Simulation summary

rhombohedral C₄Ti₂VW (space group R3m)
functional: r²SCAN
E_form: -0.7 eV/atom

tetragonal ordered CdS₀.₂Se₀.₈ (space group I4/m)
functional: MACE-MPA-0 (machine-learned potential)
E_form: -0.5 eV/atom

monoclinic HgP₂ (space group Cm)
functional: r²SCAN+SOC
remark: doubtful: it includes the strain energy of another functional's geometry
E_form: 0.0 eV/atom

trigonal Pb₃S₂Se₄Sn₃ (space group P3̄m1)
functional: GGA-PBEsol
E_form: -0.5 eV/atom

orthorhombic GaRu₂V₂ (space group Cmcm)
functional: r²SCAN
E_form: -0.4 eV/atom

monoclinic BiSe₄Te (space group P2/m)
functional: optB86b-vdW
remark: doubtful: it includes the strain energy of another functional's geometry
E_form: -0.1 eV/atom

Ni3Cu2Al (space group P-3m1)
functional: PET-OMat-S (machine-learned potential)
E_form: -0.3 eV/atom

trigonal Mo₂Ta₃W₄ (space group P3̄m1)
functional: vdW-DF-C09
E_form: -0.1 eV/atom

tetragonal CaMnSb₂ (space group P4/nmm)
functional: GGA-PBEsol
remark: not the ground state
E_form: -0.4 eV/atom

monoclinic Be₂Se₃Zn (space group Cc)
functional: HSE
E_form: -0.9 eV/atom

Pd5Au4Ag2 (space group P-1)
functional: r²SCAN+SOC
remark: doubtful: it includes the strain energy of another functional's geometry
E_form: -0.1 eV/atom

monoclinic FI₂KSn (space group P2₁/m), 2D form, 1-layer
functional: r²SCAN+D3(BJ)
E_form: -1.7 eV/atom

triclinic Ag₃InLa₃ (space group P1̄)
functional: SevenNet-0 (machine-learned potential)
E_form: -0.3 eV/atom

monoclinic Al₃Cu₇ (space group C2/m)
functional: PET-OMat-S (machine-learned potential)
E_form: -0.2 eV/atom

Ti2Se3 (space group P21/m)
functional: GAM
remark: doubtful: it includes the strain energy of another functional's geometry
E_form: -0.6 eV/atom

orthorhombic ordered Zr₃Se₀.₅S₁.₅ (space group Amm2)
functional: GGA-PBEsol
E_form: -1.3 eV/atom

monoclinic Ir₂NiPt₂ (space group C2/m)
functional: SevenNet-l3i5 (machine-learned potential)
E_form: 0.1 eV/atom

rhombohedral Au₂PdZn₂ (space group R3̄m)
functional: r²SCAN+SOC
remark: doubtful: it includes the strain energy of another functional's geometry
E_form: -0.3 eV/atom

tetragonal Hf₂PdPt₃ (space group P4mm)
functional: GGA-PBEsol
E_form: -1.0 eV/atom

triclinic ordered CuInTe₀.₅Se₀.₅S (space group P1)
functional: PET-OMat-S+D3(BJ) (machine-learned potential)
E_form: -0.4 eV/atom

tetragonal MgRu₂V (space group P4/mmm)
functional: HSE
remark: doubtful: it includes the strain energy of another functional's geometry
E_form: -0.4 eV/atom

rhombohedral BSe (boron monoselenide) (space group R3m), 2D form, 1-layer
functional: r²SCAN
remark: doubtful: it includes the strain energy of another functional's geometry
E_form: -0.2 eV/atom

orthorhombic CuGa₆Pd₅ (space group Cmmm)
functional: GGA-PBEsol
E_form: -0.5 eV/atom

tetragonal ordered Cs₁.₅Rb₀.₅TeCl₄Br₂ (space group P4̄m2)
functional: HSE
E_form: -1.3 eV/atom

HfZrSn2Se8, sheet
functional: MACE-MPA-0 (machine-learned potential)
E_form: -0.8 eV/atom

orthorhombic AsGa₃PSb (space group Cmc2₁)
functional: WC
remark: doubtful: it includes the strain energy of another functional's geometry
E_form: -0.2 eV/atom

BaMg2Au (space group Cmcm)
functional: r²SCAN
E_form: -0.5 eV/atom

orthorhombic AgCu₆ (space group Immm)
functional: HSE
remark: doubtful: it includes the strain energy of another functional's geometry
E_form: 0.1 eV/atom

tetragonal InSr₄Zn (space group P4/mmm)
functional: r²SCAN+SOC
remark: doubtful: it includes the strain energy of another functional's geometry
E_form: -0.3 eV/atom

monoclinic ordered Li₂Zr₀.₅Ti₀.₅O₃ (space group C2)
functional: DFT-LDA
remark: doubtful: it includes the strain energy of another functional's geometry
E_form: -3.0 eV/atom

hexagonal Ga₃RuZr₂ (space group P6₃/mmc)
functional: r²SCAN
E_form: -0.7 eV/atom

rhombohedral Ca₃In₃MgSr (space group R3m)
functional: mBEEF
remark: doubtful: it includes the strain energy of another functional's geometry
E_form: -0.4 eV/atom